Pb₂Na₂S₃ (C2/m) by HSE06 → calculated band gap 1.9 eV
Ni₂PtCo₂ (110) surface (I4/mmm), film thickness 3.6 Å by r2SCAN → work function 4.9 eV
PtRu₂Sc₃ (101) surface (P4/mmm), film thickness 12.2 Å by PBEsol → work function 3.4 eV
RuOsP₄ (P2/m), manganese dopant on a ruthenium site (MnRu), 1-in-8 replacement by LDA → net spin moment of the cell 0.995 μB, largest spin moment on one atom 0.948 μB